Calculated properties

Task: estimate the transition-state theory on rev-vdW-DF2 on r2SCAN+rVV10 geometries result for the system of one Se atom and a single unsupported 1H-MoS₂ sheet without defects (remark: not checked against measurements; bonds of the sheet break open; the guest pulls one of the sheet's atoms from its place; the atom probably desorbs more easily than it passes; rough, by a factor of ten or more; no tunnelling).
Answer: log₁₀(k/s⁻¹) for through-sheet barrier crossing from the landing site at 25 °C -100.4 and log₁₀(k/s⁻¹) for through-sheet barrier crossing from the landing site at 400 °C -38.1

Task: estimate the transition-state theory on rev-vdW-DF2 on r2SCAN+rVV10 geometries result for one S guest atom on a free-standing graphene sheet with a one-ring, six-atom pore whose 6 pore-edge carbons each hold one F (remark: not checked against measurements; the atom probably desorbs more easily than it passes; rough, by a factor of ten or more; no tunnelling).
Answer: log₁₀(k/s⁻¹) for through-sheet barrier crossing from the landing site at 25 °C -17.2 and log₁₀(k/s⁻¹) for through-sheet barrier crossing from the landing site at 400 °C -0.5